Calculated properties

[TM] MgHf3Ti2Ni6 in No. 71 (remark: doubtful: it includes the strain energy of another functional's geometry): E_mix (ref. MgTi5Ni6 and MgHf5Ni6, both Immm) = -3.610 meV/atom